r2SCAN + spin-orbit coupling run on S2 Sn1 Sr1 (Cm, no. 8), conduction electrons (remark: The undoped crystal's own electrons and holes change the coefficient by 10 μV/K or more up to 10¹⁸ per cm³ at 900 K, and the second set's often at heavier doping and lower temperature too. Those values hang on the gap, and on giving electrons and holes the same relaxation time. r2SCAN usually makes a gap too narrow. HSE06 gives these bands a gap of 0.82 eV) finished: 900 K Seebeck coefficient when doped to 1e+18 carriers per cubic centimeter = -310 μV/K, 900 K Seebeck coefficient when doped to 1e+19 carriers per cubic centimeter = -337 μV/K, 900 K Seebeck coefficient when doped to 1e+20 carriers per cubic centimeter = -163 μV/K